Calculated properties

We ran r²SCAN+rVV10 on Al2LaBa2P4 (C2/m, monoclinic) and found that its mean Bader basin volume (Ba) is 28.4 Å³, its mean Bader basin volume (La) is 21.7 Å³, its mean Bader basin volume (Al) is 7.1 Å³ and its mean Bader basin volume (P) is 34.2 Å³.
When Rb6GaAs3 (P21/m) is calculated with r²SCAN+rVV10, the mean Bader basin volume (Rb) is 29.3 Å³, the mean Bader basin volume (Ga) is 21.8 Å³ and the mean Bader basin volume (As) is 46.6 Å³.
We ran DFT (r2SCAN) on Pb2YLi (P4/mmm, tetragonal) and found that its mean Bader basin volume (Li) is 4.3 Å³, its mean Bader basin volume (Y) is 18.3 Å³ and its mean Bader basin volume (Pb) is 39.7 Å³.
We ran r²SCAN+U on Ba5Cr3O12F (P63) and found that its mean Bader basin volume (Ba) is 24.6 Å³, its mean Bader basin volume (Cr) is 7.7 Å³, its mean Bader basin volume (O) is 16.8 Å³ and its mean Bader basin volume (F) is 19.8 Å³.
When Sn2Ag2Mg2Ba (R-3m, rhombohedral) is calculated with DFT (r2SCAN), the mean Bader basin volume (Ba) is 30.6 Å³, the mean Bader basin volume (Mg) is 7.1 Å³, the mean Bader basin volume (Ag) is 28.0 Å³ and the mean Bader basin volume (Sn) is 39.4 Å³.
We ran r²SCAN+rVV10 on Bi4Zn2Cu2Ca3 (P-3m1, trigonal) and found that its mean Bader basin volume (Ca) is 15.0 Å³, its mean Bader basin volume (Cu) is 19.8 Å³, its mean Bader basin volume (Zn) is 18.8 Å³ and its mean Bader basin volume (Bi) is 39.5 Å³.
When In2Cu9Zr (R-3m, rhombohedral) is calculated with DFT (r2SCAN), the mean Bader basin volume (Zr) is 14.9 Å³, the mean Bader basin volume (Cu) is 13.0 Å³ and the mean Bader basin volume (In) is 18.1 Å³.
We ran DFT (r2SCAN) on MgRhCuGa (Pmmm) and found that its mean Bader basin volume (Mg) is 5.1 Å³, its mean Bader basin volume (Rh) is 20.8 Å³, its mean Bader basin volume (Cu) is 15.9 Å³ and its mean Bader basin volume (Ga) is 13.8 Å³.
We ran DFT (r2SCAN) on Ga2Y5B8 (P4/mbm, tetragonal) and found that its mean Bader basin volume (Y) is 15.2 Å³, its mean Bader basin volume (Ga) is 28.3 Å³ and its mean Bader basin volume (B) is 10.5 Å³.
When Zn11IrLa (C2/m, monoclinic) is calculated with DFT (r2SCAN), the mean Bader basin volume (La) is 21.6 Å³, the mean Bader basin volume (Ir) is 20.9 Å³ and the mean Bader basin volume (Zn) is 14.8 Å³.
When ordered BaMg0.75Zn0.25 (P4/mmm, tetragonal) is calculated with DFT (r2SCAN), the mean Bader basin volume (Ba) is 35.3 Å³, the mean Bader basin volume (Mg) is 45.7 Å³ and the mean Bader basin volume (Zn) is 40.2 Å³.
When CoHf6P2 (P-62m, hexagonal) is calculated with DFT (r2SCAN), the mean Bader basin volume (Hf) is 16.2 Å³, the mean Bader basin volume (Co) is 18.8 Å³ and the mean Bader basin volume (P) is 22.3 Å³.
When Al9Pd2Sr3 (Immm, orthorhombic) is calculated with DFT (r2SCAN), the mean Bader basin volume (Sr) is 18.7 Å³, the mean Bader basin volume (Pd) is 29.0 Å³ and the mean Bader basin volume (Al) is 20.1 Å³.
When ordered Mg0.75Zn0.25Zr3 (P4/mmm, tetragonal) is calculated with DFT (r2SCAN), the mean Bader basin volume (Mg) is 6.6 Å³, the mean Bader basin volume (Zr) is 25.7 Å³ and the mean Bader basin volume (Zn) is 23.2 Å³.
When FeCrV4O12 (C2) is calculated with r²SCAN+U, the mean Bader basin volume (Fe) is 8.2 Å³, the mean Bader basin volume (Cr) is 7.5 Å³, the mean Bader basin volume (V) is 7.7 Å³ and the mean Bader basin volume (O) is 15.4 Å³.
We ran DFT (r2SCAN) on ZnPd2Ti (Fm-3m, cubic) and found that its mean Bader basin volume (Ti) is 9.7 Å³, its mean Bader basin volume (Pd) is 18.5 Å³ and its mean Bader basin volume (Zn) is 12.2 Å³.
When CaGeO3 (I41/a) is calculated with DFT (r2SCAN), the mean Bader basin volume (Ca) is 11.3 Å³, the mean Bader basin volume (Ge) is 7.5 Å³ and the mean Bader basin volume (O) is 13.9 Å³.
We ran DFT (r2SCAN) on IrRhSrB2 (I-4m2, tetragonal) and found that its mean Bader basin volume (Sr) is 18.6 Å³, its mean Bader basin volume (Rh) is 17.6 Å³, its mean Bader basin volume (Ir) is 20.5 Å³ and its mean Bader basin volume (B) is 12.1 Å³.
When Mg3YLa2 (P4/mmm, tetragonal) is calculated with DFT (r2SCAN), the mean Bader basin volume (La) is 32.6 Å³, the mean Bader basin volume (Y) is 24.6 Å³ and the mean Bader basin volume (Mg) is 30.3 Å³.
We ran DFT (r2SCAN) on NaBa3PaO6 (R-3c) and found that its mean Bader basin volume (Na) is 9.0 Å³, its mean Bader basin volume (Ba) is 25.2 Å³, its mean Bader basin volume (Pa) is 15.1 Å³ and its mean Bader basin volume (O) is 16.9 Å³.
When KCrCO7P (P21, monoclinic) is calculated with r²SCAN+U, the mean Bader basin volume (K) is 21.3 Å³, the mean Bader basin volume (Cr) is 6.9 Å³, the mean Bader basin volume (C) is 3.2 Å³, the mean Bader basin volume (P) is 2.7 Å³ and the mean Bader basin volume (O) is 15.4 Å³.
We ran r²SCAN+rVV10 on NiCa2Sr (Cmcm, orthorhombic) and found that its mean Bader basin volume (Sr) is 28.0 Å³, its mean Bader basin volume (Ca) is 26.4 Å³ and its mean Bader basin volume (Ni) is 48.8 Å³.
When Ruddlesden-Popper SnSr2O4 (I4/mmm, tetragonal) is calculated with DFT (r2SCAN), the mean Bader basin volume (Sr) is 17.2 Å³, the mean Bader basin volume (Sn) is 9.2 Å³ and the mean Bader basin volume (O) is 15.1 Å³.
We ran r²SCAN+rVV10 on GdCs3O3 (C2/m, monoclinic) and found that its mean Bader basin volume (Cs) is 35.6 Å³, its mean Bader basin volume (Gd) is 17.9 Å³ and its mean Bader basin volume (O) is 20.2 Å³.